reaction MoO2Cl2(g) + CH3OH(g) → Mo(s) + HCHO(g) + O2(g) + 2 HCl(g) by ωB97M-V with measured sublimation enthalpies (remark: this method missed its lab check) => ΔH_298K for the reaction 4.75 eV
reaction 1/2 [RhCl(CO)2]2(g) + 1/2 H2(g) → Rh(s) + 2 CO(g) + HCl(g) by CCSD(T) with measured sublimation enthalpies => ΔH_298K for the reaction 0.87 eV
reaction Ru(PhEt)(chd)(g) + 22 O3(g) → Ru(s) + C6H6(g) + 8 CO2(g) + 22 O2(g) + 6 H2O(g), PhEt: ethylbenzene, chd: 1,3-cyclohexadiene by ωB97M-V with measured sublimation enthalpies (remark: this method missed its lab check) => ΔH_298K for the reaction -89.90 eV
reaction Ir(CH2CHCH2)3(g) + 21 N2O(g) → Ir(s) + 9 CO2(g) + 9/2 H2(g) + 21 N2(g) + 3 H2O(g) by ωB97M-V with measured sublimation enthalpies (remark: this method missed its lab check) => ΔH_298K for the reaction -65.19 eV
reaction 1/2 [Al(N(CH3)2)3]2(g) + RuO4(g) + 11/2 H2(g) → RuAl(s) + 3 HN(CH3)2(g) + 4 H2O(g) by ωB97M(2) with measured sublimation enthalpies and rev-vdW-DF2's formation energy of the solid (remark: the same calculation in ωB97M-V missed its lab check) => ΔH_298K for the reaction -6.55 eV
reaction Ti(N(CH3)2)2Cl2(g) + 3 SiH4(g) → TiSi2(s) + 2 CH3NCH2(g) + SiCl2(g) + 7 H2(g) by ωB97M(2) with measured sublimation enthalpies and rev-vdW-DF2's formation energy of the solid (remark: the same calculation in ωB97M-V missed its lab check) => ΔH_298K for the reaction 3.40 eV
overall reaction MoF6(g) + (7/6) Si3H8(g) = MoSi2(s) + (3/2) SiF4(g) + (14/3) H2(g) by ωB97M(2) with measured sublimation enthalpies and rev-vdW-DF2's formation energy of the solid (remark: the same calculation in ωB97M-V missed its lab check) => ΔH_298K for the reaction -10.40 eV
reaction Ni(acac)2(g) + 3 H2(g) + 2 SiH4(g) → NiSi2(s) + 5 C2H4(g) + 4 H2O(g), acac: acetylacetonate by ωB97M-V with measured sublimation enthalpies and rev-vdW-DF2's formation energy of the solid (remark: this method missed its lab check) => ΔH_298K for the reaction -1.19 eV
reaction Co(CH2CHCH2)(CO)3(g) + 4 SiH2I2(g) → CoSi2(s) + 2 SiI4(g) + CH3CHCH2(g) + 3 CO(g) + 7/2 H2(g) by ωB97M(2) with measured sublimation enthalpies and rev-vdW-DF2's formation energy of the solid (remark: the same calculation in ωB97M-V missed its lab check) => ΔH_298K for the reaction 1.59 eV
reaction Pt(CH3)2(cod)(g) + 1/2 Si2H6(g) → PtSi(s) + 5 C2H2(g) + 11/2 H2(g), cod: 1,5-cyclooctadiene by ωB97M-V with measured sublimation enthalpies and rev-vdW-DF2's formation energy of the solid (remark: this method missed its lab check) => ΔH_298K for the reaction 9.12 eV
reaction 7 AlH3(N(CH3)3)(g) + TiF4(g) → Al3Ti(s) + 4 AlH2F(g) + 7 N(CH3)3(g) + 13/2 H2(g) by ωB97M(2) with measured sublimation enthalpies and rev-vdW-DF2's formation energy of the solid (remark: the same calculation in ωB97M-V missed its lab check) => ΔH_298K for the reaction 2.55 eV
the reaction RuCp2(g) + 1/3 Si3H8(g) → RuSi(s) + 2 CpH(g) + 1/3 H2(g) by ωB97M(2) with measured sublimation enthalpies and rev-vdW-DF2's formation energy of the solid (remark: the same calculation in ωB97M-V missed its lab check) => ΔH_298K for the reaction -0.63 eV
reaction 2 Al(CH3CH(CH2)CH3)3(g) + RhCp(CO)2(g) → RhAl(s) + AlCp(g) + 6 CH3C(CH2)CH3(g) + 2 CO(g) + 3 H2(g) by ωB97M(2) with measured sublimation enthalpies and rev-vdW-DF2's formation energy of the solid (remark: the same calculation in ωB97M-V missed its lab check) => ΔH_298K for the reaction 3.58 eV
reaction NbBr5(g) + 7 SiH4(g) → NbSi2(s) + 5 SiH3Br(g) + 13/2 H2(g) by CCSD(T) with measured sublimation enthalpies and rev-vdW-DF2's formation energy of the solid => ΔH_298K for the reaction -3.19 eV
reaction 2 RuH2(PF3)4(g) + Si3H8(g) → Ru2Si3(s) + 8 PF3(g) + 6 H2(g) by ωB97M(2) with measured sublimation enthalpies and rev-vdW-DF2's formation energy of the solid (remark: the same calculation in ωB97M-V missed its lab check) => ΔH_298K for the reaction 1.23 eV
the reaction 6 Al(CH3CH(CH2)CH3)3(g) + 1/2 [ScCl3]2(g) → Al3Sc(s) + 3 Al(CH3CH(CH2)CH3)2Cl(g) + 12 CH3C(CH2)CH3(g) + 6 H2(g) by ωB97M(2) with measured sublimation enthalpies and rev-vdW-DF2's formation energy of the solid (remark: the same calculation in ωB97M-V missed its lab check) => ΔH_298K for the reaction 7.84 eV